Calculated properties

At the WC level, Al substituting for Co in Co2NiSi6 (P-3m1) (25% Al) shows a DOS within ~0.4 eV of EF of 0.247 states/eV per atom. At the PBEsol level, neutral V(C) (next to 3 Hf and 3 Ta) in HfTaNbC3 (P3m1) (simulation box of 24 atoms) shows a DOS within ~0.4 eV of EF of 0.314 states/eV per atom. At the PBEsol level, Ca2Ir3O8 (R-3m) (remark: doubtful: the average over energy may be far from the value at the Fermi level itself, and can even change the other way) shows a DOS within ~0.4 eV of EF of 0.492 states/eV per atom. At the rev-vdW-DF2 level, Pb(Sb) in pyrite-type PtSb2 (Pb doping level: 12.5%) shows a DOS within ~0.4 eV of EF of 0.387 states/eV per atom. According to PBE+D3(BJ), ordered Hf0.8Zr0.2Se1.8Te0.2 (P3m1) (remark: doubtful) has a DOS within ~0.4 eV of EF of 0.137 states/eV per atom. According to PBE, neutral V(Te) (next to 2 Ti and 1 Zr) in a sheet of TiZrPTe2 (simulation box of 20 atoms) has a DOS within ~0.4 eV of EF of 0.530 states/eV per atom. At the PBEsol level, Y2AuCuSb4 (P-4m2) shows a DOS within ~0.4 eV of EF of 0.272 states/eV per atom. According to r2SCAN, AuCo2NiSn4 (P2/m) has a DOS within ~0.4 eV of EF of 0.488 states/eV per atom. At the PBE level, Zn(Al) (site 2 of 2) in D022 NbAl3 (site fraction 1/27) (remark: doubtful) shows a DOS within ~0.4 eV of EF of 0.192 states/eV per atom. At the PBE+D3(BJ) level, neutral V(Zr) in ZrCl3 (P6_3/mcm) (simulation box of 24 atoms) (remark: doubtful: the average over energy may be far from the value at the Fermi level itself, and can even change the other way) shows a DOS within ~0.4 eV of EF of 0.017 states/eV per atom. At the PBE level, Ga(Li) (next to 8 Li) in Li3Au (Fm-3m) (site fraction 1/24) shows a DOS within ~0.4 eV of EF of 0.330 states/eV per atom. According to PBEsol, a freestanding sheet of VSnSe3S (remark: doubtful: the average over energy may be far from the value at the Fermi level itself, and can even change the other way) has a DOS within ~0.4 eV of EF of 0.475 states/eV per atom.